Calculated properties

- pyrite-type PbO2 (space group Pa-3), Zn substituting for Pb, 12.5% Zn: r2SCAN+rVV10 total spin moment ms of the cell 2.074 μB, maximum site-projected spin moment 0.262 μB